{"compound": "YbAuHg", "space_group": "P6̄2m", "method": "PET-OMat, Reuss's bound at 300 K, on a structure that the potential relaxed and DFT didn't", "K_R (300 K, MLIP) [GPa]": 95.3}
{"compound": "TcAlGe", "space_group": "C2/m", "method": "DFT (r2SCAN)", "enthalpy of formation [eV/atom]": -0.42}
{"compound": "Rb₂In₄O₇", "space_group": "P3̄1m", "method": "hybrid DFT (HSE06)", "calculated bandgap energy [eV]": 3.07}
{"compound": "TiRu₂Be", "space_group": "Fm3̄m", "method": "DFT (PBE)", "calculated bandgap energy [eV]": 0.00}
{"compound": "CuHg2S2I", "space_group": "Cmc21", "method": "DFT (r2SCAN)", "average volume per atom [Å3/atom]": 26.4}
{"compound": "Th₂Pb", "space_group": "I4/mmm", "method": "DFT (r2SCAN)", "average volume per atom [Å3/atom]": 32.1}
{"compound": "CeHgN₂", "space_group": "R3̄m", "method": "DFT (r2SCAN)", "average volume per atom [Å3/atom]": 18.3}
{"compound": "CaCu3Ga2", "space_group": "Cmmm", "method": "DFT (PBEsol)", "average volume per atom [Å3/atom]": 15.5}
{"compound": "HgCd", "space_group": "P6/mmm", "system": "wavelength: 633, thickness: 10", "method": "r2SCAN, for the best-conducting or the mean polarisation", "ħω_p of the lowest plasmon (most conductive polarisation or polarisation average) [eV]": 7.22}
{"compound": "K₂ZrSnTe₅", "space_group": "P1̄", "method": "r2SCAN+rVV10", "enthalpy of formation [eV/atom]": -0.84}
{"compound": "Zr3O", "space_group": "P-31m", "method": "PBEsol, fully quasi-harmonic", "fully quasi-harmonic average linear thermal expansivity at 300 K using the PBEsol functional [×10⁻⁶ K⁻¹]": 7.6}
{"compound": "Tl₄AuTe₂I", "space_group": "I4/mcm", "method": "DFT (r2SCAN)", "magnetization M [μB per atom]": 0.00}
{"compound": "AgZn₂InTe₄", "space_group": "I4̄", "method": "hybrid DFT (HSE06)", "calculated min. direct gap [eV]": 1.34}
{"compound": "Zr₈Nb₂Sb₇", "space_group": "P3̄1m", "method": "DFT (PBEsol)", "net transport spin polarization along the majority-spin direction [%]": 0.0}
{"compound": "LiCdVO₄", "space_group": "I4̄", "method": "DFT (r2SCAN)", "enthalpy of formation [eV/atom]": -2.18}
{"compound": "Zn₄SbPI₂", "space_group": "P2₁", "method": "r2SCAN+rVV10", "magnetization M [μB per atom]": 0.00}
{"compound": "Hf₂ReIr", "space_group": "P4/mmm", "method": "phonons alone in PBEsol, at 300 K", "electron mean free path at 300 K [nm]": 26.9}
{"compound": "Pr₄Pt₁₆B₃", "space_group": "Pmm2", "method": "r2SCAN+rVV10", "mass per unit volume [g/cc]": 15.90, "energy above the convex hull of competing phases [meV per atom]": 3, "D(E_F) [per eV per atom]": 0.41}
{"compound": "GaCl", "space_group": "Cmcm", "method": "r2SCAN+rVV10", "enthalpy of formation [eV/atom]": -0.79}
{"compound": "Na₂LiGa₃I₁₂", "space_group": "P2₁/c", "method": "r2SCAN+rVV10", "average volume per atom [Å3/atom]": 38.1}
{"compound": "Sr2HfTiO6", "space_group": "P21/c", "method": "DFT (r2SCAN)", "magnetization M [μB per atom]": 0.00}
{"compound": "CsNaTe", "space_group": "P4/nmm", "system": "element: Na", "method": "r2SCAN+rVV10, harmonic", "RMS displacement of Na along one axis at 298 K (r2SCAN+rVV10) [Å]": 0.160}
{"compound": "FeB-type ThSi", "method": "PBEsol, Reuss's bound at 300 K", "B_R (300 K, PBEsol) [GPa]": 100}
{"compound": "Li₃AuS₂", "space_group": "P4₂/mcm", "method": "r2SCAN+rVV10", "DOS effective mass of electrons m_de [m₀]": 0.75, "lightest principal electron mass [m₀]": 0.45, "largest principal value of the conduction-band effective mass tensor [m₀]": 0.46, "energy separation to the next conduction band at the CBM [eV]": 0.00, "hole density-of-states effective mass [m₀]": 1.13, "hole effective mass in the lightest direction [m₀]": 0.23}
{"compound": "PtGaAl", "space_group": "F4̄3m", "system": "wavelength: 800, thickness: 10", "method": "PBE, for the best-conducting or the mean polarisation", "ħω_p of the lowest plasmon (most conductive polarisation or polarisation average) [eV]": 15.44}
{"compound": "La2NCl", "space_group": "R-3m", "method": "anisotropic Eliashberg theory in PBEsol", "T_c obtained by solving the anisotropic Eliashberg equations [K]": 0.0}
{"compound": "Na₂(BF₄)(BH₄)", "space_group": "P4̄2m", "method": "DFT (r2SCAN)", "mass per unit volume [g/cc]": 1.87, "energy above the convex hull of competing phases [meV per atom]": 26, "energy of cohesion [eV/atom]": 4.04}
{"compound": "LiBiCl4", "space_group": "P21/c", "method": "r2SCAN+rVV10", "magnetization M [μB per atom]": 0.00}
{"compound": "LaPaN2Se", "space_group": "P2/m", "method": "r2SCAN+rVV10", "mass per unit volume [g/cc]": 8.15, "energy of cohesion [eV/atom]": 6.77}
{"compound": "CuNiMn₂O₆", "space_group": "R3", "method": "PBEsol, harmonic", "lowest non-acoustic phonon frequency at Γ using the PBEsol functional (negative values denote imaginary modes) [cm⁻¹]": 165, "highest Γ-point phonon frequency without LO-TO splitting (PBEsol) [cm⁻¹]": 623, "minimum phonon wavenumber over wave vectors that double the unit cell (DFT-PBEsol, negative when imaginary) [cm⁻¹]": 85, "PBEsol frequency of the most unstable phonon mode (negative, or 0 if no mode is unstable) [cm⁻¹]": 0, "highest phonon frequency calculated with PBEsol [cm⁻¹]": 629, "⟨ω_ph⟩ from PBEsol [cm⁻¹]": 376}
{"compound": "ThBi₂", "space_group": "P4/nmm", "method": "r2SCAN+rVV10", "mass per unit volume [g/cc]": 11.34, "energy above the convex hull of competing phases [meV per atom]": -56, "energy of cohesion [eV/atom]": 4.53, "D(E_F) [per eV per atom]": 0.35}
{"compound": "ScIrH", "space_group": "Pmma", "method": "DFT (r2SCAN)", "enthalpy of formation [eV/atom]": -0.81}